First-principles data

| compound | system | functional | remark | result |
|---|---|---|---|---|
| free-standing (110) slab of tetragonal (P42/nmc) ZrO₂ with 2 cation layers | indexing cell: 3.6 × 3.6 × 5.2 Å, surface substitution: O → 2 F, count on each face: 2 per 26 Å² cell | HSE06 on r2SCAN+rVV10 geometries | not checked against measurements; the film left that phase as it relaxed, and what it became depends on the search; the bare film was held to its symmetry | reaction energy relative to the bare film per O replaced by 2 F, consuming HF and releasing H₂O (negative if favorable) -3.384 eV |
| unsupported 8-cation-layer (011) slab cleaved from ferroelectric o-HfO₂ (Pca21) | P ∥ c, 1 NH₃(ads) per face, 37 Å² cell | LDA on r2SCAN+rVV10 geometries | not checked against measurements; includes the effect of the field from its faces' net charge; it may have no barrier to the lower form; rough, as the bare film leaves this phase; only metastable | [E(slab + n NH₃) − E(bare slab) − n E(NH₃)]/n -0.789 eV |
| a free-standing (001) film of 4 cation layers cut from polar orthorhombic (Pca21) Hf0.5Zr0.5O2 | polar axis c, Hf and Zr in alternate planes, 1×2 cell, with 1 × (O²⁻ added on the positive face and O²⁻ taken off on the negative face) per 53 Å² cell | HSE06 on r2SCAN+rVV10 geometries | not checked against measurements; it may have no barrier to the lower form; rough, as the bare film leaves this phase; only metastable | per-pair energy of adding charges to the surfaces of the bare film (negative means energetically favourable) 3.177 eV |